Compound; Space group; Case; Functional; Result
monoclinic Ca₃CdO₄; C2/m, #12; Na substituting for Ca; the study of a defect (r2SCAN, against HSE06's band edges, with one trapped carrier's self-interaction removed); defect formation energy at mid-gap under the most favorable growth conditions -0.50 eV
orthorhombic YZrGe₂; Pbcm, #57; -; r2SCAN+rVV10; compression modulus 106 GPa
Ni5ZnIn2N2; I4/mmm; -; revTPSS; "crystal density 8.73 g/cm3; electronic DOS g(EF) 0.50 per eV per atom"
β-vanadyl phosphate(001) slab; -; -; the study of adsorption in HSE06 (starting from r2SCAN's structures); "HSE06 adsorption energy of H₂O -0.96 eV; HSE06 adsorption energy of NH₃ -1.32 eV; HSE06-calculated ΔΔE_ads(H₂O − NH₃) 0.36 eV"